Computed values

crystal & system & functional & remark & gallium-71 quadrupolar coupling C_Q [MHz] & electric-field-gradient (EFG) asymmetry η \\
\hline
amorphous InGaZnO4 (cooled at 3 K/ps) & Ga atom (bonded to 5 O; 2.85 Å from the defect) at an O vacancy holding two H (charge +2; as one H on metal and a hydroxyl; the missing O was bonded to 1 In, 1 Ga and 2 Zn; nearest metals Ga at 1.9 Å, Zn at 2.1 Å, Zn at 2.5 Å, In at 2.6 Å and Ga at 3.5 Å) & r²SCAN & such values missed their lab check; a learned potential made the glass; includes a lasting rearrangement of the glass & 20.6 & 0.45 \\